First-principles data

Calculations on PdIn on InP(001) with r²SCAN with HSE06 band edges (remark: this method failed a lab check: a barrier's change between two contacts on one III–V crystal; this method failed a lab check: a barrier's change between two nitrides or other such compounds on Si or Ge) yield an electron barrier of 0.47 eV and a hole barrier of 0.87 eV. Calculations on Ta2C(01-11) (P-3m1) on top of K2Te(111) (Fm-3m) with r²SCAN+rVV10 with HSE06 band edges (remark: this method failed a lab check: a barrier's change between two metals on one substrate) yield an electron barrier of 0.28 eV and a hole barrier of 2.51 eV. Calculations on Pd2Si on GaN(10-10) with r²SCAN with HSE06 band edges (remark: this method failed its lab check) yield an electron barrier of 1.04 eV and a hole barrier of 2.12 eV. Calculations on Hf(0001) on ZrO2(210) (polar orthorhombic hafnia structure) with r²SCAN+rVV10 with HSE06 band edges yield an electron barrier of 1.06 eV. Calculations on ZrRh3 on c-BN(001) with r²SCAN with HSE06 band edges (remark: this method failed its lab check) yield an electron barrier of 3.68 eV and a hole barrier of 2.10 eV. Calculations on NbAs(103) (I4_1md) on top of Gd2O3(110) (Ia-3) with r²SCAN+rVV10 with HSE06 band edges (remark: this method failed a lab check: a barrier's change between two metals on one substrate; 4f levels left out) yield an electron barrier of 1.98 eV and a hole barrier of 3.41 eV. Calculations on YCu5(10-10) (P6/mmm) on top of SrTiO3(100) (Pm-3m) with r²SCAN+rVV10 with HSE06 band edges (remark: this method failed a lab check: a barrier's change between two metals on one substrate) yield an electron barrier of 0.10 eV and a hole barrier of 3.23 eV. Calculations on Mo2C deposited on AlGaAs2(001) with r²SCAN with HSE06 band edges (remark: this method failed a lab check: a barrier's change between two contacts on one III–V crystal; this method failed a lab check: a barrier's change between two nitrides or other such compounds on Si or Ge) yield an electron barrier of 0.88 eV and a hole barrier of 0.86 eV. With r²SCAN+rVV10 with HSE06 band edges, we obtain for TbMg(100) (Pm-3m) on top of AgInO2(01-12) (R-3m) (remark: this method failed a lab check: a barrier's change between two metals on one substrate; 4f levels left out) an electron barrier of -0.29 eV and a hole barrier of 1.91 eV. Calculations on NbNi3 deposited on 6H-SiC(000-1) with r²SCAN with HSE06 band edges (remark: this method failed its lab check) yield an electron barrier of 1.09 eV and a hole barrier of 1.82 eV. Calculations on HfRh3 deposited on diamond(100) with r²SCAN with HSE06 band edges (remark: this method failed its lab check) yield an electron barrier of 4.49 eV and a hole barrier of 0.81 eV. Calculations on Sm deposited on InAs(110) with r²SCAN with HSE06 band edges (remark: this method failed a lab check: a barrier's change between two contacts on one III–V crystal; this method failed a lab check: a barrier's change between two nitrides or other such compounds on Si or Ge; 4f levels left out) yield an electron barrier of -0.60 eV and a hole barrier of 0.85 eV. Calculations on YB12(110) (Fm-3m) on top of Si2N2O(110) (Cmc2_1) with r²SCAN+rVV10 with HSE06 band edges (remark: this method failed a lab check: a barrier's change between two metals on one substrate) yield an electron barrier of 3.10 eV and a hole barrier of 3.55 eV. With r²SCAN with hybrid band edges, we obtain for amorphous P0.8La0.2O2.3 on monolayer MoS2 (remark: a learned potential made the glass; this method failed its lab check) an electron barrier of 3.267 eV and a hole barrier of 3.674 eV. With r²SCAN with HSE06 band edges, we obtain for Ta5Si3 on β-Ga2O3(001) (remark: this method failed its lab check) an electron barrier of -0.04 eV and a hole barrier of 4.23 eV. Calculations on Pt(001) on BaF2(111) with r²SCAN+rVV10 with HSE06 band edges yield an electron barrier of 4.43 eV.